reaction of H2O2 with Al(OH)2(AsH2)(H2O) in water to give H2O and Al(OH)2(OAsH2)(H2O), undissociated molecules at 1 mol/L in pure water, no explicit solvent by LC-ωPBE-D3(BJ)/SMD//B3LYP-D4 (remark: checked against only a few measurements) -> free-energy change ΔG from reactants to products at 25 °C -386.6 kJ mol⁻¹
6-atom Mo nanocluster on the clean surface of hexagonal La2O3, (0001) orientation, unreacted with the surface by rev-vdW-DF2 (remark: the same calculation in r2SCAN+rVV10 missed its lab check; the flat form isn't level) -> energy of the heaped or upright form relative to the flat-lying form -0.60 eV
polar orthorhombic (Pca21) HfO2 with Ba on 3.12% of the cation sites and Mo on 3.12% of the cation sites, stress-free, one quasi-random Hf30BaMoO64 cell, lowest unconstrained path found for polarization reversal in 32 formula units by PBEsol (remark: not checked against measurements) -> transition-state energy for polarization switching, relative to the initial polar state 35.3 meV per formula unit
amorphous SiO2 surface with 4.1 OH groups per nm², band of the antisymmetric deformation of CH3 bonded to C (2 modes per cell) at the reacting site after the step O-H* + SiMe3(OEt) → O-SiMe2(OEt)* + CH4, 1.5 nm² cell by PBEsol (remark: not checked against measurements; one small patch, and a learned potential made the glass; the product may have lower forms) -> surface-normal component of the infrared intensity per cell 2.2 km/mol
amorphous In-Ga-Zn oxide (In:Ga:Zn = 1:4:1), Ga atom (bonded to 5 O; 3.80 Å from the defect) at an O vacancy (charge 0; the missing O was bonded to 1 In and 3 Ga; nearest metals Ga at 1.5 Å, Ga at 2.0 Å, Ga at 2.4 Å, In at 2.5 Å and Ga at 3.2 Å) by r2SCAN (remark: not checked against measurements; a learned potential made the glass; with the core hole its sign may differ) -> Ga 1s XPS binding energy shift (initial-state approximation) referenced to the mean of all Ga sites in the defect-free film -0.15 eV, initial-state ΔBE(Ga 1s) vs. the same atom without the defect -0.07 eV
ditungsten carbide (#162), Zn impurity, rich limits set by the pure elements or spontaneous vacancies, ignoring other compounds by r2SCAN (remark: this method missed its lab check) -> W-rich equilibrium activation enthalpy of diffusion via V_W, with its most stable site as the zero of energy 4.14 eV, Q (V_W mechanism, equilibrium, C-rich, from the most stable site) 4.10 eV
reactant complex of the gas-phase reaction MoH2Cp2 + Si(CH3)(OSiH3)3 → MoH2(CH3)Cp + Si(OSiH3)3(cyclo[CHCHCHCHCH]), singlet; second reactant: a molecular model of a methyl; surface modeled: a low-k organosilicate by r2SCAN-D4//ωB97X-D3(BJ) (remark: not checked against measurements) -> H_rel (298 K, separated reactants as zero) -23.9 kJ mol⁻¹
H3O⁺-assisted hydrolytic cleavage of the Ge–O linkage of Ge(OH)3-OSiH3 (a molecular model of SiGe oxide) in water, 6 further explicit waters, etchant at 1 mol/L, associative path by LC-ωPBE-D3(BJ)/SMD//B3LYP-D4 (remark: this method missed its lab check; the change with temperature is unreliable; probably too high, as the hydronium must stay beside the bond) -> lg(k/s⁻¹) per bond from Eyring theory at 80 °C and c(etchant) = 1 mol/L 3.5, lg(k/s⁻¹) per bond from Eyring theory at 160 °C and c(etchant) = 1 mol/L 3.2